With r2SCAN+rVV10, we obtain for CdTe(100) covered by AgScSe2(10-10) a work of separation of 0.791 J/m², a shortest distance across of 2.68 Å and an interface dipole of -0.348 eV.